First-principles data

PBEsol + SOC + Boltzmann transport predicts that fcc Ir(111) with 7.8 × 10¹⁴ F atoms/cm², randomly deposited and annealed (average of 2 samples, 102 Å² surface supercell) (remark: the same calculation in r2SCAN missed its lab check) has a 1 − p, with p the Fuchs specularity parameter (0 for specular reflection) of 0.804 and a dρ/d(1/t) per surface in the thick-film limit of 5.01 μΩ cm nm. PBEsol + Boltzmann transport predicts that Si-terminated MnP-type PtSi(100) with a flat, clean surface (cut with its top layer 0.81 Å above the next (Si) layer, primitive surface cell) (remark: the same calculation in r2SCAN missed its lab check on pure metals) has a 1 − p, with p the Fuchs specularity parameter (0 for specular reflection) of 0.214, a thickness-normalized surface resistivity contribution, Δρ·t per surface, thick film, current-direction average of 6.43 μΩ cm nm, a (ρ − ρ_bulk)·d per surface of a thick film, current parallel to [010] of 10.09 μΩ cm nm, a (ρ − ρ_bulk)·d per surface of a thick film, current parallel to [001] of 2.66 μΩ cm nm, a diffuse scattering fraction 1 - p before relaxation (0 for specular scattering) of 0.245 and a surface-scattering contribution to the resistivity–thickness product per surface, thick-film limit, for fully diffuse scattering (p = 0) of 30.10 μΩ cm nm. LAK + Boltzmann transport predicts that I4/mmm Pt2Si(112) roughened by 0.5 monolayer of its own atoms on random lattice sites (average of 2 samples, 137 Å² surface supercell) (remark: the same calculation in r2SCAN missed its lab check on pure metals) has a 1 − p, with p the Fuchs specularity parameter (0 for specular reflection) of 0.892, a thickness-normalized surface resistivity contribution, Δρ·t per surface, thick film, current-direction average of 26.72 μΩ cm nm, a (ρ − ρ_bulk)·d per surface of a thick film, current parallel to [111̄] of 24.16 μΩ cm nm and a (ρ − ρ_bulk)·d per surface of a thick film, current parallel to [11̄0] of 29.24 μΩ cm nm. r2SCAN + Boltzmann transport predicts that fcc Rh(100) with 7.8 H atoms per nm², deposited at random and annealed (mean of 2 samples, 116 Å² surface cell) (remark: this method missed its lab check) has a 1 − p, with p the Fuchs specularity parameter (0 for specular reflection) of 0.475 and a dρ/d(1/t) per surface in the thick-film limit of 3.17 μΩ cm nm. PBEsol + Boltzmann transport gives CsCl-type NiAl(110) with 4.3 Cl atoms per nm², deposited at random and annealed (mean of 2 samples, 93 Å² surface cell) (remark: the same calculation in r2SCAN missed its lab check on pure metals) a 1 − p, with p the Fuchs specularity parameter (0 for specular reflection) of 0.629, a thickness-normalized surface resistivity contribution, Δρ·t per surface, thick film, current-direction average of 8.65 μΩ cm nm, a (ρ − ρ_bulk)·d per surface of a thick film, current parallel to [001] of 7.06 μΩ cm nm and a (ρ − ρ_bulk)·d per surface of a thick film, current parallel to [11̄0] of 10.24 μΩ cm nm. r2SCAN + Boltzmann transport gives fluorite CoSi2(110) with one adsorbed C atom per cell (120 Å² surface cell) (remark: this method missed its lab check on pure metals; the bare face reconstructs in this cell) a 1 − p, with p the Fuchs specularity parameter (0 for specular reflection) of 0.750, a thickness-normalized surface resistivity contribution, Δρ·t per surface, thick film, current-direction average of 13.01 μΩ cm nm, a (ρ − ρ_bulk)·d per surface of a thick film, current parallel to [11̄0] of 13.04 μΩ cm nm, a (ρ − ρ_bulk)·d per surface of a thick film, current parallel to [001] of 13.01 μΩ cm nm, a cross section for diffuse scattering per defect of 54.0 Å² and an increase in ρt over the clean surface, normalized to 1 defect per nm² of 9.36 μΩ cm nm. LAK + Boltzmann transport predicts that 0.25 ML Cu/fcc Cu(110) with random lattice-site occupation (average of 2 samples, 108 Å² surface supercell) (remark: the same calculation in r2SCAN missed its lab check) has a 1 − p, with p the Fuchs specularity parameter (0 for specular reflection) of 0.284, a thickness-normalized surface resistivity contribution, Δρ·t per surface, thick film, current-direction average of 3.74 μΩ cm nm, a (ρ − ρ_bulk)·d per surface of a thick film, current parallel to [11̄0] of 3.16 μΩ cm nm and a (ρ − ρ_bulk)·d per surface of a thick film, current parallel to [001] of 4.33 μΩ cm nm. r2SCAN + Boltzmann transport predicts that Rh/Si-terminated B20 RhSi(100) with a flat, clean surface (terminated with the top layer 0.89 Å above the next (Rh/Si) layer, (1×1) surface cell) (remark: this method missed its lab check on pure metals; leaves out conduction by topological surface states) has a 1 − p, with p the Fuchs specularity parameter (0 for specular reflection) of 0.187, a thickness-normalized surface resistivity contribution, Δρ·t per surface, thick film, current-direction average of 24.63 μΩ cm nm, a per-surface coefficient of the 1/thickness term in thick-film resistivity along the less resistive of two perpendicular surface axes of 23.49 μΩ cm nm, an additional resistivity × thickness (Δρ·t) due to one surface of a thick film, with current flowing along the higher-resistance of two perpendicular surface axes of 25.78 μΩ cm nm, a diffuse scattering fraction 1 - p before relaxation (0 for specular scattering) of 0.188 and a surface-scattering contribution to the resistivity–thickness product per surface, thick-film limit, for fully diffuse scattering (p = 0) of 131.45 μΩ cm nm. r2SCAN + Boltzmann transport gives L10 TiAl(111) with one adsorbed Cl atom per cell (surface area per cell: 111 Å²) (remark: this method missed its lab check on pure metals) a 1 − p, with p the Fuchs specularity parameter (0 for specular reflection) of 0.827, a thickness-normalized surface resistivity contribution, Δρ·t per surface, thick film, current-direction average of 15.09 μΩ cm nm, a (ρ − ρ_bulk)·d per surface of a thick film, current parallel to [11̄0] of 11.51 μΩ cm nm, a (ρ − ρ_bulk)·d per surface of a thick film, current parallel to [112̄] of 18.66 μΩ cm nm, a cross section for diffuse scattering per defect of 0.1 Å² and an increase in ρt over the clean surface, normalized to 1 defect per nm² of 0.02 μΩ cm nm. PBEsol + Boltzmann transport gives fcc Ir(111) under a monolayer of hexagonal BN (102 Å² surface cell) (remark: the same calculation in r2SCAN missed its lab check) a 1 − p, with p the Fuchs specularity parameter (0 for specular reflection) of 0.541 and a dρ/d(1/t) per surface in the thick-film limit of 3.18 μΩ cm nm. r2SCAN + Boltzmann transport predicts that θ-CuAl₂(100) (Al-terminated) with one H_ads per cell (termination with the outermost layer 1.09 Å above the (Al) layer beneath it, 115 Å² surface supercell) (remark: this method missed its lab check on pure metals; the bare face reconstructs in this cell) has a 1 − p, with p the Fuchs specularity parameter (0 for specular reflection) of 0.470, a thickness-normalized surface resistivity contribution, Δρ·t per surface, thick film, current-direction average of 6.86 μΩ cm nm, a (ρ − ρ_bulk)·d per surface of a thick film, current parallel to [001] of 5.71 μΩ cm nm, a (ρ − ρ_bulk)·d per surface of a thick film, current parallel to [010] of 8.00 μΩ cm nm, a cross section for diffuse scattering per defect of 0.2 Å² and an increase in ρt over the clean surface, normalized to 1 defect per nm² of 0.04 μΩ cm nm. LAK + Boltzmann transport gives bcc Mo(211) with one adsorbed Mo atom per cell (surface area per cell: 146 Å²) (remark: the same calculation in r2SCAN missed its lab check) a 1 − p, with p the Fuchs specularity parameter (0 for specular reflection) of 0.609, a thickness-normalized surface resistivity contribution, Δρ·t per surface, thick film, current-direction average of 7.23 μΩ cm nm, a (ρ − ρ_bulk)·d per surface of a thick film, current parallel to [11̄1̄] of 6.58 μΩ cm nm, a (ρ − ρ_bulk)·d per surface of a thick film, current parallel to [011̄] of 7.88 μΩ cm nm, a cross section for diffuse scattering per defect of 35.8 Å² and an increase in ρt over the clean surface, normalized to 1 defect per nm² of 4.25 μΩ cm nm.